{"compound": "MnTeSe₄", "space_group": "C2/m", "system": "300 K", "method": "r2SCAN+rVV10", "cubic forces at classical thermal displacements percent of harmonic": 19, "four phonon percent of heat carrying phonons scattering": 7, "tunnelling percent of conductivity": 2}
{"compound": "PtNa₂F₆", "space_group": "P321", "system": "300 K", "method": "r2SCAN", "cubic forces at classical thermal displacements percent of harmonic": 19, "four phonon percent of heat carrying phonons scattering": 30, "tunnelling percent of conductivity": 38}